Calculations on zinc-blende germanium carbide (No. 216) (+2.4% [111] uniaxial strain) with PBE yield a static dielectric constant of 11.5.

Calculations on LiC (Immm) (-2.25% biaxial strain in the (100) plane, other dimensions held) with PBE yield a static dielectric constant of 6.0.

Calculations on TiSiC$_2$ (No. 186) with PBE (remark: doubtful) yield a static dielectric constant of 23.9.

Calculations on Mg$_2$GeSiN$_4$ (No. 7) with PBEsol yield a static dielectric constant of 9.0.

Calculations on wurtzite aluminum nitride (+1% strain along the [0001] axis, no transverse cell relaxation) with PBEsol yield a static dielectric constant of 8.7. As measured, unstrained AlN (P63mc) has a static permittivity of 8.8 (298 K).

Calculations on rock-salt lithium fluoride with PBE yield a static dielectric constant of 10.5. When LiF (Fm-3m) is measured, the static permittivity is 8.9 (table mostly at 300 K).

With PBE, we obtain for cubic rubidium magnesium fluoride a static dielectric constant of 6.7.

Calculations on CdZn2SSe2 (P3m1) (at 1.5 GPa) with PBEsol (remark: doubtful) yield a static dielectric constant of 9.9.